Calculated properties

NdNi9Si2 [I41/amd] / r2SCAN / E_form -0.44 eV/atom
Cs2Li2NiF6 [C2/m] / r²SCAN+U / E_form -2.82 eV/atom
Nb2MnRu3 [P63/mmc] / r2SCAN / E_form -0.13 eV/atom
La3Au2N [Cmcm] / r2SCAN / E_form -1.09 eV/atom
Ca3Pd [Pnma] / r2SCAN / E_form -0.42 eV/atom
YMg4Ag [P-62m] / r2SCAN / E_form -0.16 eV/atom
Li3Mg2IrO6 [C2/m] / r2SCAN / E_form -2.08 eV/atom
Hf3Cu4Ge4 [Immm] / r2SCAN / E_form -0.40 eV/atom
LaZn2Sn2 [I4/mmm] / r2SCAN / E_form -0.44 eV/atom
Ca3ScIn4 [P4/mmm] / r2SCAN / E_form -0.56 eV/atom
Ba2HOAt [C2/m] / r²SCAN+rVV10 / E_form -1.95 eV/atom
PuIrH3 [P-1] / r2SCAN / E_form -0.56 eV/atom
Sc3Al5O12 [Ia-3d] / r2SCAN / E_form -3.49 eV/atom
SrPd2Sn2 [P21/m] / r2SCAN / E_form -0.75 eV/atom
Rb2CeTe3O12 [R-3m] / r2SCAN / E_form -1.72 eV/atom
ScTi2Ru3 [P4/mmm] / r2SCAN / E_form -0.77 eV/atom